At the optB88-vdW on rev-vdW-DF2 geometries level, an ordered monolayer of the sulfonic acid C18H38O3S (R-SO3H → RSO3* + ½ H2, R = octadecyl) on clean (100) facet of TiN (4.48 molecules/nm², 2 per cell) (remark: not checked against measurements) shows an energy of reaction per attached molecule starting from the unfunctionalised substrate and the gas (negative if downhill) of -4.94 eV.

At the transition-state theory on RPBE with r2SCAN+rVV10's prefactor level, a lone Ti atom adsorbed on Cu(110) with both in-plane lattice constants expanded by 3% (remark: not checked against measurements; the adatom is metastable, as it's lower once it enters or rearranges the surface; the prefactor is assumed, and may be tenfold off; only a scale, as the barrier is under 3 kT) shows an exchange rate per path with a surface atom at 400 °C of 1.3e+11 s⁻¹.

According to RPBE//rev-vdW-DF2, the reaction AlH3(N(CH3)3)* → AlH2(N(CH3)3)* + H* on Al-terminated RuAl(100) precovered with 1.9 chd per nm² (1.61 nm² cell, chd: 1,3-cyclohexadiene) (remark: the clean surface's cell may differ in width) has a change in apparent activation energy relative to the clean surface, both measured from the gas phase of 0.05 eV.

According to r2SCAN+rVV10, a 6-atom Sn cluster on CH₃-terminated Si(111), with one CH₃ per top-layer Si atom (most stable structure located, not reacted with the substrate) (remark: this method missed its lab check; may include a change of the surface itself) has a dissociation energy for loss of one atom as an isolated adatom of 3.26 eV.

At the r2SCAN with half a core hole level, an O atom (neighbours Ga at 1.84 Å (which has 5 O), Ga at 1.87 Å (4 O), Ga at 1.97 Å (6 O)) in amorphous InGaO_x (In/Ga = 1/5) (quenched, defect-free, sample ID 8, 1 eV broadening applied, energy calibrant: measured ZnO peak) (remark: such values missed their lab check; a learned potential made the glass) shows a X-ray absorption onset E_onset at the O K edge (0.25 Mb criterion) of 533.38 eV, a center of mass of the O K-edge XAS spectrum between 528 and 548 eV of 539.37 eV, an O K-edge XANES peak energy (peak 1 of 3) of 535.4 eV, an O K-edge NEXAFS peak energy (2nd peak out of 3) of 538.6 eV and a photon energy at the 3rd of 3 O K-edge absorption maxima of 546.9 eV.

According to r2SCAN+rVV10, a substrate-free ZrO₂ film with a thickness of 8 cation layers, cut parallel to the (011) plane of the polar Pca21 crystal (polar axis [001], replacements of 3 O by 2 N, 1 per side per 38 Å² cell) (remark: not checked against measurements) has a bulk-referenced out-of-plane strain between cation planes 7 and 8 (labeled from the face with positive bound polarization charge) of -8.5 %.

According to DFT-r2SCAN, a free-standing 0.44 nm diameter [110] nanowire of Mo3Al in Pm-3n (7 atoms per repeat, as Al2Mo5) has a proportion of bulk bonds up to 3.32 Å long missing from the unrelaxed as-cut structure of 62 % and an undercoordinated atom fraction (as cut, before relaxation) of 100 %.

According to r2SCAN+rVV10, a top Ca atom (originally bonded to 5 O) carrying 2 OCH3 (the surface has 2 H on its O atoms) on CaO (100) surface, no adsorbates (cell area 1.37 nm²) has a Bader charge on Ca of 1.58 e, a total Bader charge on the ligands of -1.61 e, an outward atomic displacement of Ca of 0.36 Å, a shortest bond length between the Ca atom and the surface of 2.33 Å and a number of remaining Ca–surface bonds of 5.

At the LC-ωPBE-D3(BJ)/SMD//B3LYP-D4 level, the aqueous oxidation of the Si-Si bond of SiH2-SiH2 in the ring SiH2(SiH2)4 (a cluster model of amorphous silicon) by peracetic acid (3 further explicit waters, etchant at 1 mol/L, multistep oxidation) (remark: this method missed its lab check; in ωB97M-V/SMD it lies below a neighboring minimum, so is no barrier from that side) shows a first transition-state Gibbs energy referenced to infinitely separated reactants (silicon–oxygen bond formation and 3 hydrogen transfers, 25 °C) of 101.1 kJ/mol.

At the optB86b-vdW on r2SCAN geometries level, cadmium diffusion by exchange with a vacancy in tantalum disilicide (TaSi₂) in No. 180 (replacing silicon, with a silicon-site vacancy as its partner) (remark: not checked against measurements) shows a vacancy–solute binding energy, positive for attraction of 0.13 eV.

According to LAK on r2SCAN geometries, an O atom (bonded to 1 In, 2 Ga and 1 Zn; 3.84 Å from the defect) at an O vacancy with one H 2.5 Å away (charge +1; as H on metal; the missing O was bonded to 3 Ga; the metals nearest to the vacant site are Ga at 1.8 Å, Ga at 2.2 Å, Ga at 2.3 Å, Zn at 2.8 Å and Ga at 3.1 Å) in amorphous oxide with a metal composition of In:Ga:Zn = 1:4:1 (remark: such values missed their lab check; a learned potential made the glass) has a ¹⁷O NMR quadrupolar coupling parameter C_Q of -2.34 MHz.

According to r2SCAN+rVV10, the band of the Si-O stretch of OH bonded to Si (mixed with the motion of the slab's own bonds; the 3rd highest in wavenumber of 3 such; one mode per cell) at the reacting site after the step O-H* + HfCl4 → O-HfCl3* + HCl on a-SiO₂ with 4.1 surface OH sites per nm² (simulation cell of 1.5 nm²) (remark: one small patch, and a learned potential made the glass; the product may have lower forms) has a bond length averaged over the stretching bonds of 1.623 Å, an axial component of the bond's Cartesian interatomic force constant of 27.2 eV/Å² and a portion of the band attributable to the stated motion of 63 %.